## BaIr2As2 (I4/mmm, no. 139), (101) surface plane, 15.4 Å film
BEEF-vdW results
remark: doubtful: it includes the strain energy of another functional's geometry
surface energy: 0.80 J/m²